Within r2SCAN meta-GGA, tetragonal MnRu₂Zn (P4/mmm) is found to have a mean Bader basin volume V_Bader of Mn of 9.7 Å3, a mean Bader basin volume V_Bader of Ru of 16.2 Å3 and a mean Bader basin volume V_Bader of Zn of 10.9 Å3.

orthorhombic Zr₅Sn₂Si₂ (Cmce) was studied in r2SCAN meta-GGA, where its mean Bader basin volume V_Bader of Zr equals 16.2 Å3, its mean Bader basin volume V_Bader of Sn equals 31.3 Å3 and its mean Bader basin volume V_Bader of Si equals 22.6 Å3.

Within r²SCAN+rVV10, monoclinic Sr₃InN (C2/m) is found to have a mean Bader basin volume V_Bader of Sr of 25.4 Å3, a mean Bader basin volume V_Bader of In of 61.7 Å3 and a mean Bader basin volume V_Bader of N of 23.7 Å3.

rhombohedral K₄NaCe₃O₈ (R3̄m) was studied in r²SCAN+U, where its mean Bader basin volume V_Bader of K equals 19.3 Å3, its mean Bader basin volume V_Bader of Na equals 8.7 Å3, its mean Bader basin volume V_Bader of Ce equals 16.9 Å3 and its mean Bader basin volume V_Bader of O equals 16.8 Å3.

Within r²SCAN+U, triclinic LiBaNpF₈ (P1) is found to have a mean Bader basin volume V_Bader of Li of 2.9 Å3, a mean Bader basin volume V_Bader of Ba of 24.8 Å3, a mean Bader basin volume V_Bader of Np of 13.7 Å3 and a mean Bader basin volume V_Bader of F of 15.2 Å3.

Within r²SCAN+rVV10, trigonal Cs₃Sr₂SnBr₉ (P3̄m1) is found to have a mean Bader basin volume V_Bader of Cs of 45.2 Å3, a mean Bader basin volume V_Bader of Sr of 18.4 Å3, a mean Bader basin volume V_Bader of Sn of 21.9 Å3 and a mean Bader basin volume V_Bader of Br of 45.2 Å3.

triclinic CH₆CaN₂O₁₀Re₂ (P1̄) was studied in r²SCAN+rVV10, where its mean Bader basin volume V_Bader of Ca equals 11.6 Å3, its mean Bader basin volume V_Bader of Re equals 11.5 Å3, its mean Bader basin volume V_Bader of C equals 3.6 Å3, its mean Bader basin volume V_Bader of O equals 16.8 Å3, its mean Bader basin volume V_Bader of N equals 15.8 Å3 and its mean Bader basin volume V_Bader of H equals 2.7 Å3.

tetragonal Fr₂NiO₂ (I4/mmm) was studied in r²SCAN+U+rVV10, where its mean Bader basin volume V_Bader of Fr equals 39.1 Å3, its mean Bader basin volume V_Bader of Ni equals 21.6 Å3 and its mean Bader basin volume V_Bader of O equals 17.7 Å3.

Within r2SCAN meta-GGA, tetragonal MnNiRhSn (I4̄m2) is found to have a mean Bader basin volume V_Bader of Mn of 11.1 Å3, a mean Bader basin volume V_Bader of Ni of 13.1 Å3, a mean Bader basin volume V_Bader of Rh of 17.9 Å3 and a mean Bader basin volume V_Bader of Sn of 16.3 Å3.

Within r2SCAN meta-GGA, tetragonal TiTa₂ (P4₂/mnm) is found to have a mean Bader basin volume V_Bader of Ti of 11.8 Å3 and a mean Bader basin volume V_Bader of Ta of 20.7 Å3.

monoclinic Ca₂Pt₂AlSn₃ (Cm) was studied in r2SCAN meta-GGA, where its mean Bader basin volume V_Bader of Ca equals 14.0 Å3, its mean Bader basin volume V_Bader of Pt equals 29.6 Å3, its mean Bader basin volume V_Bader of Al equals 11.2 Å3 and its mean Bader basin volume V_Bader of Sn equals 25.7 Å3.

tetragonal LaY₂Pd₂ (P4/mbm) was studied in r2SCAN meta-GGA, where its mean Bader basin volume V_Bader of La equals 28.8 Å3, its mean Bader basin volume V_Bader of Y equals 17.9 Å3 and its mean Bader basin volume V_Bader of Pd equals 30.2 Å3.

Within r2SCAN meta-GGA, orthorhombic Ti₄Ru₃Pt (Pmmm) is found to have a mean Bader basin volume V_Bader of Ti of 9.2 Å3, a mean Bader basin volume V_Bader of Ru of 19.7 Å3 and a mean Bader basin volume V_Bader of Pt of 21.6 Å3.

triclinic CaAgW₂O₈ (P1̄) was studied in r2SCAN meta-GGA, where its mean Bader basin volume V_Bader of Ag equals 16.2 Å3, its mean Bader basin volume V_Bader of Ca equals 12.2 Å3, its mean Bader basin volume V_Bader of W equals 9.1 Å3 and its mean Bader basin volume V_Bader of O equals 13.7 Å3.

Within r2SCAN meta-GGA, monoclinic Pd₅Pt₅Al₂ (C2/m) is found to have a mean Bader basin volume V_Bader of Pd of 15.2 Å3, a mean Bader basin volume V_Bader of Pt of 18.2 Å3 and a mean Bader basin volume V_Bader of Al of 5.2 Å3.

Within r2SCAN meta-GGA, tetragonal LaCdAsO (P4/nmm) is found to have a mean Bader basin volume V_Bader of La of 20.4 Å3, a mean Bader basin volume V_Bader of Cd of 19.5 Å3, a mean Bader basin volume V_Bader of As of 29.5 Å3 and a mean Bader basin volume V_Bader of O of 13.8 Å3.

Within r²SCAN+rVV10, monoclinic TiI₃Br (P2₁/m) is found to have a mean Bader basin volume V_Bader of Ti of 11.4 Å3, a mean Bader basin volume V_Bader of I of 50.9 Å3 and a mean Bader basin volume V_Bader of Br of 42.2 Å3.

Within r2SCAN meta-GGA, orthorhombic FrIrTeO₆ (Imma) is found to have a mean Bader basin volume V_Bader of Fr of 35.4 Å3, a mean Bader basin volume V_Bader of Ir of 11.3 Å3, a mean Bader basin volume V_Bader of Te of 8.7 Å3 and a mean Bader basin volume V_Bader of O of 12.9 Å3.

Within r²SCAN+rVV10, Bi8Te9 (R-3m) is found to have a mean Bader basin volume V_Bader of Bi of 29.6 Å3 and a mean Bader basin volume V_Bader of Te of 39.7 Å3.

orthorhombic La₂GdMg₃Pt₂Au (Amm2) was studied in r2SCAN meta-GGA, where its mean Bader basin volume V_Bader of La equals 23.4 Å3, its mean Bader basin volume V_Bader of Gd equals 19.6 Å3, its mean Bader basin volume V_Bader of Mg equals 8.2 Å3, its mean Bader basin volume V_Bader of Pt equals 37.3 Å3 and its mean Bader basin volume V_Bader of Au equals 44.2 Å3.

Cu2BeGeSe4 (I-42m) was studied in r2SCAN meta-GGA, where its mean Bader basin volume V_Bader of Cu equals 14.7 Å3, its mean Bader basin volume V_Bader of Be equals 2.5 Å3, its mean Bader basin volume V_Bader of Ge equals 16.5 Å3 and its mean Bader basin volume V_Bader of Se equals 28.5 Å3.

Within r2SCAN meta-GGA, tetragonal Y₅Ru₄Zn (P4/mmm) is found to have a mean Bader basin volume V_Bader of Y of 15.0 Å3, a mean Bader basin volume V_Bader of Ru of 25.5 Å3 and a mean Bader basin volume V_Bader of Zn of 25.1 Å3.

tetragonal ScMnRh₆ (P4/mmm) was studied in r2SCAN meta-GGA, where its mean Bader basin volume V_Bader of Sc equals 9.1 Å3, its mean Bader basin volume V_Bader of Mn equals 9.9 Å3 and its mean Bader basin volume V_Bader of Rh equals 15.9 Å3.

Within r2SCAN meta-GGA, tetragonal LaRhCuGaSn (P4/nmm) is found to have a mean Bader basin volume V_Bader of La of 22.3 Å3, a mean Bader basin volume V_Bader of Rh of 22.9 Å3, a mean Bader basin volume V_Bader of Cu of 16.9 Å3, a mean Bader basin volume V_Bader of Ga of 18.1 Å3 and a mean Bader basin volume V_Bader of Sn of 20.6 Å3.